[LAK on r2SCAN geometries] amorphous mixed oxide of indium, gallium and zinc in the atomic proportions 1:1:4, In atom (bonded to 6 O at 2.18 to 2.38 Å), defect-free, quenched sample 2 (remark: such values missed their lab check, which had only other elements; a learned potential made the glass): ¹¹⁵In NMR quadrupolar coupling parameter C_Q = 231 MHz
[HSE06-D3//r2SCAN+rVV10] Si₂H₆ on an initially clean (100) surface of Si₀.₅Ge₀.₅ with tilted (buckled) dimers in a p(2×2) arrangement, coverage 0.82 per nm², intact (remark: the same calculation in r2SCAN+rVV10 missed its lab check; one random arrangement of the alloy; at best metastable, as a reacted form is lower in r2SCAN+rVV10): adsorption energy, defined as E(adsorbate/surface) − E(surface) − E(free adsorbate) = -0.82 eV
[ωB97M-V/SMD//B3LYP-D4] second transition state in the aqueous oxidation of the Si-Ge bond of SiH2(OH)-GeH3 (a cluster model of SiGe) by HO2⁻, 3 further explicit waters, etchant at 1 mol/L, multistep oxidation; at this point: Ge-O forms, Si-Ge breaks, O-O breaks and H transfer: Si-Ge WBO (bond to leaving group) = 0.61, intrinsic atomic orbital partial charge on the central silicon atom = 1.10 e, partial charge on the leaving germanium from intrinsic atomic orbital analysis = 0.06 e
[transition-state theory on optB88-vdW//r2SCAN+rVV10] bare Co(0001), reaction [C2H5O]* + Ru(EtCp)2 → EtCp* + [C2H5O]Ru(EtCp) (Ru(EtCp)2 = bis(ethylcyclopentadienyl)ruthenium) at a full inhibitor layer of ethanol (bound by EtOH → C2H5O* + ½ H2; 5.4 per nm²), 1.47 nm² cell, gas at 10 Pa (remark: not checked against measurements; a higher saddle may lie on the way; an inhibitor lifts off the surface, over an unknown barrier; an unconfirmed saddle; with estimated vibrations): lg(r_net / s⁻¹) per site, competing pathways excluded, T = 150 °C = -30.7, lg(r_net / s⁻¹) per site, competing pathways excluded, T = 250 °C = -25.1, lg(r_net / s⁻¹) per site, competing pathways excluded, T = 350 °C = -21.2
[r2SCAN+rVV10] Sc-substituted wurtzite AlN (16.7% cation-site substitution), (0001) film at +1% biaxial strain, one quasi-random Al40Sc8N48 cell, single domain (remark: not checked against measurements): elastic stiffness coefficient c11 (Voigt notation) = 340 GPa, elastic stiffness coefficient c12 (Voigt notation) = 137 GPa, elastic stiffness coefficient c13 (Voigt notation) = 123 GPa, elastic stiffness coefficient c33 (Voigt notation) = 258 GPa, elastic stiffness coefficient c44 (Voigt notation) = 116 GPa
[PW6B95-D3(BJ)//ωB97X-D3(BJ)] an intermediate of the gas-phase protolysis NbI5 + N2H4 → Nb(NH2NH)I4 + HI, singlet, whose only reacting bonds are the old H-N and the new Nb-N (remark: not checked against measurements): enthalpy at 298 K with respect to the infinitely separated reactants = -67.2 kJ mol⁻¹
[harmonic transition-state theory on rev-vdW-DF2] CH₃C(CH₂)O + O → CH₃C(CH)O + OH reaction with all species adsorbed on Ru(0001) (remark: this method missed its lab check on barriers): common logarithm of the rate constant of the forward reaction in s⁻¹ per site, at 200 °C and unit coverages = 1.2, common logarithm of the rate constant of the forward reaction in s⁻¹ per site, at 300 °C and unit coverages = 3.4, common logarithm of the rate constant of the forward reaction in s⁻¹ per site, at 400 °C and unit coverages = 5.0, log10 of the reverse rate constant in s⁻¹ at 300 °C, per site at unit coverages = 5.5
[transition-state theory with Eckart tunneling on r2SCAN-D4//ωB97X-D3(BJ)] homogeneous gas reaction in which MoCl₄ and Si₂H₆ swap ligands to yield MoHCl₃ and SiH₃SiH₂Cl (remark: not checked against measurements): log10 of the high-pressure-limit rate constant (cm³ molecule⁻¹ s⁻¹) at 100 °C = -26.8, log10 of the high-pressure-limit rate constant (cm³ molecule⁻¹ s⁻¹) at 200 °C = -24.1, log10 of the high-pressure-limit rate constant (cm³ molecule⁻¹ s⁻¹) at 300 °C = -22.3, log10 of the high-pressure-limit rate constant (cm³ molecule⁻¹ s⁻¹) at 400 °C = -21.0
[r2SCAN-D4/SMD//B3LYP-D4] aqueous cleavage of the B-O bond of B(OH)2-OSi(OH)3 (a cluster model of borosilicate glass) by HF with acetic acid, 3 further explicit waters, etchant at 1 mol/L, its parts already together, associative path (remark: this method missed its lab check): ΔG(TS4) vs. separated reactants (B–O cleavage, 25 °C) = 30.4 kJ mol⁻¹, ΔG(separated reactants → product complex) at 25 °C = 12.8 kJ mol⁻¹
[r2SCAN+rVV10] HfO₂(1̄11) (monoclinic, fluorinated surface, 18.3 F/nm²), etch step *HfF4 + HCl(g) → *HfF4-Cl + H (on 1 O) (HCl splitting its H-Cl bond), at a site where one Hf atom starts bonded to O at 1.96, O at 1.98, O at 2.22, F at 2.01, F at 2.05, F at 2.14, F at 2.34 Å, 1.31 nm² cell (remark: the surface is metastable, as it has a lower form): atomic charge of the reacting Hf atom at the transition state from Bader analysis = 2.77 e, atomic charge of the reacting O atom at the transition state from Bader analysis = -1.31 e, atomic charge of the reacting Cl atom at the transition state from Bader analysis = -0.54 e, atomic charge of the reacting H atom at the transition state from Bader analysis = 0.55 e
[RPBE//r2SCAN+rVV10] low-cristobalite SiO₂(101) carrying 4.9 single silanol (≡Si–OH) sites per nm², etch step (*O)3Si(OCH3) + HF(g) + H2O(g) → (*O)3SiF + CH3OH(g) + H2O(g) (HF replacing OCH3, with H2O as the proton's relay), 1.63 nm² cell (remark: not checked against measurements): E_coads (both molecules before reaction, negative when bound) = -0.86 eV, reaction energy from separated reactants to separated products = -0.45 eV, energy of the separated products relative to the separated reactants for the best site found = -0.52 eV, adsorbed product complex energy with respect to the isolated reactants = -0.76 eV, E(both gaseous products desorbed) − E(both adsorbed) = 0.31 eV
[RPBE//rev-vdW-DF2] the reaction CH3CH(CH3)C(CH3)CH3* → CH3C(CH3)C(CH3)CH3* + H* on Ru/Si-terminated CsCl-type RuSi(110) (remark: not checked against measurements): ΔE_rxn (species adsorbed separately) = 0.23 eV
[r2SCAN+rVV10] MFM capacitor at V = 0 (film: Pca21 Hf₀.₅Zr₀.₅O₂ (001), both electrodes: W (110)), 8 cation planes thick, ordered alloy, bcc W strained to fit the film, abrupt single-domain model, polarization counted from cubic fluorite, with 1/2 O added and 1/2 H added for each outermost cation at its top interface, polarized away from the top interface, at the interface that the polarization points toward (remark: not checked against measurements): out-of-plane separation Δz between the film's outermost cations and the electrode's terminating plane = 2.55 Å, corrugation of the electrode plane nearest the film = 0.34 Å, areal charge density σ of the nearer electrode half from Bader analysis = -0.08 e/nm², mean Bader charge on the outermost oxygen atoms of the film = -1.26 e, maximum height of the film's O atoms above its outermost cation plane = 0.89 Å
[ωB97X-D3(BJ)] gas-phase reaction MoF6 + Si(NH2)4 → Mo(NHSi(NH2)3)F5 + HF, second reactant: a molecular model of an amino group; surface modeled: silicon nitride: Mo–F bond distance (reacting bond, first reactant) = 1.82 Å, Mayer bond index for the Mo-F bond that reacts in the first reactant = 0.97, q(Mo) (Hirshfeld, reactant 1) = 1.15 e, reacting H-N bond distance in reactant 2 = 1.01 Å, MBO(H–N) for the reacting bond in the second reactant = 0.95
[PBEsol (partly with r2SCAN force constants) + T-matrix and Boltzmann transport] w-aluminium nitride, substitutional La on the Al site (La_Al), neutral, 1e20 defects/cm³, 300 K, relaxation-time approximation (remark: the same calculation in r2SCAN missed its lab check; from a small supercell, whose images affect the defect strongly): ν at 50% cumulative κL = 6.7 THz, phonon mean free path (MFP) at which cumulative κ reaches 50% of the total = 47 nm
[HSE06 ΔSCF on r2SCAN geometries] amorphous oxide of Ga and Zn in the atomic ratio 5:1, O atom (neighbours Ga at 1.84 Å (which has 4 O), Ga at 1.85 Å (4 O), Ga at 2.15 Å (5 O)), defect-free, quenched sample 1 (remark: not checked against measurements; a learned potential made the glass): O 1s chemical shift in binding energy, referenced to the average of all O sites in the defect-free film = -0.26 eV
[PW6B95-D3(BJ)//ωB97X-D3(BJ)] the gas-phase ligand exchange MoOF4 + Al(CH3)3 → MoO(CH3)F3 + Al(CH3)2F (remark: not checked against measurements): ΔHTS (298 K, singlet, step 2 of 2, vs. separated reactants) = -65.2 kJ mol⁻¹
[RPBE//rev-vdW-DF2] RhH(PF₃)₄* + H* → Rh(PF₃)₄* + H₂* step on the (110) surface of RhAl with mixed Al/Rh termination (remark: this method puts whole depositions too far uphill): ΔE_rxn (species adsorbed separately) = 0.31 eV
[ωB97M-V//ωB97X-D3(BJ)] gas-phase dissociation Ge(SMe)4⁻ → Ge(SMe)3⁻ + SMe (remark: not checked against measurements): reaction energy for dissociation at 0 K = 1.00 eV
[transition-state theory on r2SCAN+rVV10] bare Rh(111) facet, reaction NMe2* → MeN=CH2* + H* (ligand's decomposition on a metal; following HNMe2 → NMe2* + H), 0.99 nm² cell (remark: r2SCAN+rVV10's magnetism here may be an artefact): log10 of the rate constant in s⁻¹ at 100 °C = 8.0, log10 of the rate constant in s⁻¹ at 200 °C = 9.1, log10 of the rate constant in s⁻¹ at 300 °C = 9.7, log10 of the rate constant in s⁻¹ at 400 °C = 10.2
[DLPNO-CCSD(T)/CBS//B3LYP-D4 plus ωB97M-V/SMD solvation with no outer waters and a literature proton hydration energy] protolytic equilibrium [WO₂F(OH)(H₂O)₂] ⇌ [WO₂F(OH)₂(H₂O)]⁻ + H⁺ in aqueous medium (remark: the same calculation in ωB97M-V/SMD missed its lab check; the method's mean absolute error on like measurements is 4.4 log units): acid dissociation constant (pKa) at 25 °C = 4.2
[rev-vdW-DF2 with HSE06 band edges] 3R-molybdenum(IV) sulfide, interstitial O (Oᵢ), with the pure elements as reservoirs (remark: a lower state may be missing; not checked against measurements): defect formation energy at mid-gap = -0.22 eV, most stable charge state with the Fermi level at midgap = 0.00 e
[PBEsol on HSE06 geometries] InGaZnO4 (space group P2/m), Ga on Zn's site next to a vacancy of In, Ga and Zn ordered in rows, charge -1, spin 1/2, on the In site with 6 O at a mean 2.19 Å, about Cs symmetry, nucleus: Ga with 5 O at 1.87 to 2.17 Å, 3.7 Å from the atom with the most spin, mean of 2 alike (remark: the isotropic part lacks core polarization): isotropic hyperfine parameter a(⁶⁹Ga) = -8.17 MHz, ⁶⁹Ga anisotropic hyperfine parameter b (A∥ = a + 2b) = 0.23 MHz
[ωB97M-V//r2SCAN+rVV10] fluorinated α-Al2O3(0001), with 15.3 F per nm², ligand transfer F* + Al(CH3)3 → CH3* + AlF(CH3)2, which hands CH3 to a top Al atom (originally bonded to 3 O and 3 F), 1.37 nm² cell (remark: r2SCAN+rVV10 missed its lab check on barriers; a surface atom is also pulled from its site): activation barrier relative to the adsorbed state = 1.39 eV, transition-state energy relative to the separated reactants = 0.96 eV, reverse barrier height referenced to the adsorbed products = 0.72 eV
[r2SCAN+rVV10] Sc-substituted wurtzite GaN (25% cation-site substitution), (0001) film at +2% biaxial strain, one quasi-random Ga36Sc12N48 cell, single domain (remark: not checked against measurements): elastic stiffness coefficient c11 (Voigt notation) = 280 GPa, elastic stiffness coefficient c12 (Voigt notation) = 123 GPa, elastic stiffness coefficient c13 (Voigt notation) = 112 GPa, elastic stiffness coefficient c33 (Voigt notation) = 228 GPa, elastic stiffness coefficient c44 (Voigt notation) = 89 GPa
[r2SCAN+rVV10] Al(NMe2)3 adsorbed on Si(100)-(2×1), with one OH and one H on each dimer, and every OH on the same side of the row, coverage 0.85 per nm², intact (remark: at best metastable, as a reacted form is lower in r2SCAN+rVV10): net charge of the adsorbed species by Bader partitioning = 0.13 e, adsorption-induced vacuum level shift = 0.29 eV
[collision-limit rate theory on ωB97M-V//ωB97X-D3(BJ)] gas-phase ligand exchange Ti(CH3CH(CH3)O)4 + AlH3 → TiH(CH3CH(CH3)O)3 + AlH2(CH3CH(CH3)O) (remark: not checked against measurements; no saddle was found, and the real rate may be far lower; the pair may be trapped as a complex): log10 k∞ at 100 °C (upper limit, k∞ in cm³ molecule⁻¹ s⁻¹) = -9.4, log10 k∞ at 200 °C (upper limit, k∞ in cm³ molecule⁻¹ s⁻¹) = -9.3, log10 k∞ at 300 °C (upper limit, k∞ in cm³ molecule⁻¹ s⁻¹) = -9.3, log10 k∞ at 400 °C (upper limit, k∞ in cm³ molecule⁻¹ s⁻¹) = -9.3
[PBE0-D3(BJ)/SMD//B3LYP-D4] the aqueous reaction HF + H6O5Si3 (SMILES O[Si]1(O)O[SiH2]O[SiH2]O1) → SiF(OH)2(OSiH2OSiH2OH), undissociated molecules at 1 mol/L in pure water, no explicit solvent (remark: checked against only a few measurements; the continuum hydrates HF too weakly): free energy of reaction ΔGr (T = 25 °C) = -22.1 kJ mol⁻¹
[ωB97M(2)//PBE0-D3(BJ)] gas-phase reaction Ni(C2H4)(CO)3 → Ni(CO)3 + C2H4 (remark: this method missed its lab check): ΔH_diss(298 K) of the bond = 112.3 kJ mol⁻¹
[CCSD(T)//PBE0-D3(BJ)] gas-phase reaction Sb(SiMe3)3 + NH3 → Sb(SiMe3)2(NH2) + SiHMe3 (remark: not checked against measurements; the barrier from the reactants' complex may be much higher): one-step enthalpic barrier at 298 K, measured from the isolated reactants = 243.2 kJ mol⁻¹
[LAK on r2SCAN geometries] amorphous oxide of In and Zn in the atomic ratio 1:1, Zn atom (neighbours O at 1.93, 1.96, 2.05 and 2.06 Å; H at 1.87 Å; nearest metal Zn at 2.77 Å; 1.87 Å from the defect) at interstitial H (charge 0; as H on metal; nearest metals Zn at 1.6 Å, Zn at 1.9 Å, In at 2.4 Å, Zn at 3.1 Å and Zn at 3.2 Å) (remark: a learned potential made the glass; the structure isn't a minimum in HSE06; this form is never the stable one in HSE06): site-projected s spin magnetisation (PAW sphere) = -0.006 electrons, on-site p spin magnetisation within the PAW radius = -0.006 electrons, nd↑ − nd↓ in the atom's PAW sphere = 0.048 electrons
[r2SCAN+rVV10] magnesium- and zirconium-codoped wurtzite GaN, with 16.7% and 16.7% of cation sites occupied, respectively, (0001) film at +2% biaxial strain, one quasi-random Ga32Mg8Zr8N48 cell (remark: not checked against measurements): static dielectric tensor component ε11 = ε22 at constant strain (3 ∥ c) = 11.22, c-axis static dielectric constant, strain-clamped = 14.97